With r2SCAN+rVV10, we obtain for 1T-tin disulfide a calculated Eg^dir of 2.220 eV. Measurements on SnS2 (P-3m1) find a smallest direct gap of 2.88 eV (CdI2 type, single crystal, forbidden direct transitions, optical absorption).

Calculations on CaHN [I4mm] with DD-RSH-CAM yield a calculated Eg^dir of 4.332 eV.